First-principles data

Compound  Symmetry  Case  Functional  Displacement of surface tin atoms away from the middle of the slab [Å]
BaSn₂O₃ (111) surface  C2/c  Sn termination above Ba  r2SCAN  0.00